First-principles data

Within DFT (r2SCAN), La3Ru (Pnma) is found to have a ħω_p of 1.74 eV, a root mean square (RMS) electron velocity on the Fermi surface of 1.88 ×10⁵ m/s, an interconnect figure of merit ρλ of 33.5 ×10⁻¹⁶ Ω m², a minimum plasma energy ħω_p of 1.63 eV, a maximum plasma energy ħω_p of 1.84 eV and a best-axis ρλ of 29.0 ×10⁻¹⁶ Ω m².

Within DFT (r2SCAN), CaLa2Au3 (Cmmm) is found to have a ħω_p of 4.62 eV, a root mean square (RMS) electron velocity on the Fermi surface of 5.38 ×10⁵ m/s, an interconnect figure of merit ρλ of 13.2 ×10⁻¹⁶ Ω m², a minimum plasma energy ħω_p of 3.91 eV, a maximum plasma energy ħω_p of 5.08 eV and a best-axis ρλ of 11.6 ×10⁻¹⁶ Ω m².